[LDA] Al5Rh3 in Cmm2: DOS within ~0.2 eV of E_F = 0.414 states/eV per atom
[AM05+SOC] GaNi2Ti3 in P4/mmm, at the lattice parameters of Sc3Ni2Ga: DOS within ~0.2 eV of E_F = 1.529 states/eV per atom, maximum site-projected spin moment = 0.279 Bohr magnetons, max. abs. orbital moment on a single atom = 0.005 Bohr magnetons
[MACE-MPA-0 (machine-learned potential)] Pd9FeHf2 in P-3m1 (remark: not the ground state): B_0 = 182 GPa
[PBEsol] ordered Mg0.5Cd0.25Hg0.25Se in I-42m: effective mass of electrons = 0.11 m_0
[HSE06] GaCuBeS3 in Cm, at the lattice parameters of BeCuGaSe3: computed smallest valence-to-conduction band gap at the same k-point = 1.915 eV
[HSE06] Cs2SeI4 in I4/mmm: volume = 54 A^3/atom
[optB86b-vdW] GaCd2CuO4 in I-42m: DOS within ~0.2 eV of E_F = 0.331 states/eV per atom, electron spin polarization in an energy window around E_F = -63.52 %, maximum site-projected spin moment = 0.123 Bohr magnetons
[MACE-MPA-0 (machine-learned potential)] MgHgS2 in I41/amd: elastic constant C44 = 25.39 GPa, isotropic Poisson ratio (VRH) = 0.316, longitudinal sound velocity v_l (polycrystalline) = 4.044 km/s, polycrystalline shear wave velocity = 2.099 km/s, θ_D from elastic constants = 255.3 K